* tetragonal Zr4HfC4 (I4/m): r2SCAN N(EF) with SOC 0.24 per eV per atom, atomisation energy per atom including spin-orbit effects 7.47 eV/atom
* monoclinic PaTl2RbTe4 (P2/m): HSE06 theoretical direct band gap 1.33 eV, theoretical electronic band gap Eg with SOC included 0.64 eV, theoretical Eg^dir (with SOC) 1.08 eV
* triclinic C14H8N6S2 (P-1): r2SCAN+rVV10 mean atomic volume 10.7 Å³/atom
* orthorhombic AuSr3Si2 (Pnma): r2SCAN ωp 1.83 eV, √⟨v_F²⟩ 2.79 ×10⁵ m/s, ρλ 44.7 ×10⁻¹⁶ Ω m², ħω_p,min 0.69 eV, ωp,max 2.94 eV, resistivity–mean free path product along the best axis 18.9 ×10⁻¹⁶ Ω m²
* SrFeNiP2 (I-4m2): r2SCAN E_form -0.86 eV/atom
* Na(NH3)2NH2 (C2221): r2SCAN+rVV10 electron effective mass for density of states calculations 0.46 mₑ, electron effective density of states (Nc) at 300 K 7.9e+18 cm^-3, gap to the next-higher conduction band 3.03 eV, effective mass of a hole (m*h) 5.1 mₑ, valence band DOS mass 12 mₑ, effective density of states at the valence band edge at 300 K 1.1e+21 cm^-3
* CaAgZn (Imm2): r2SCAN ⟨q_Bader⟩(Ca) 1.38 e, ⟨q_Bader⟩(Ag) -0.94 e, ⟨q_Bader⟩(Zn) -0.44 e
* tetragonal ZrCo2Ge4O12 (P4/nbm): r2SCAN+U bulk modulus B 149 GPa
* trigonal CrFeAg2O4 (P-3m1): r2SCAN+U magnitude of e²qQ/h at the Cr site 8.25 MHz, highest Cr NQR frequency 4.12 MHz
* orthorhombic Ru6Ti5As (Immm): r2SCAN optical absorption per unit volume of a small spherical particle in water between 400 and 700 nm 6.5 μm²/μm³, optical absorption per unit volume of a small spherical particle in water between 700 and 1350 nm 1.8 μm²/μm³
* orthorhombic Ni4ZrSc2Si4 (Immm): r2SCAN CIE L* 76, a* value -3, CIELAB b* 5, C* 6
* BaCaTa2O7 (Immm): r2SCAN + spin-orbit coupling spin-orbit-induced spin splitting in the valence band 0.00 meV, VB spin-splitting coefficient α 0.00 eV Å, conduction-band spin splitting Δc 0.00 meV, coefficient α of the linear-in-k spin splitting in the conduction band 0.00 eV Å
* tetragonal NbTaZr (I4mm): r2SCAN mean atomic volume 19.7 Å³/atom
* orthorhombic MgCa3O4 (Cmmm): r2SCAN elastic tensor component C11 244 GPa, elastic tensor component C12 67.2 GPa, elastic tensor component C13 64.4 GPa, elastic tensor component C22 230 GPa, elastic tensor component C23 76.9 GPa, elastic tensor component C33 231 GPa
* orthorhombic RhYSi2 (Cmcm): r2SCAN elastic tensor component C44 43.6 GPa, elastic tensor component C55 32.8 GPa, elastic tensor component C66 54.3 GPa
* tetragonal SnGa2K2 (I4/mmm): r2SCAN N(EF) with SOC 0.20 per eV per atom